First-principles data

Q: What does DFT-r2SCAN give for W segregated at the Σ7 (321)[1̄11] symmetric tilt grain boundary in fcc Rh (solute on the Rh site 0.5 Å away from the interface plane, boundary area of 0.81 nm² per solute atom) (remark: this method missed its lab check)?
A: The segregation energy relative to a substitutional site in bulk Rh (negative = favorable segregation) is 0.13 eV.